LaNpAu4Ge4 in Cmmm / MACE-MPA-0 (machine-learned potential) (remark: doubtful: the cell and its end members may not have kept one structure) / E_mix (ref. NpAu2Ge2 and LaAu2Ge2, both I4/mmm): 7.260 meV atom⁻¹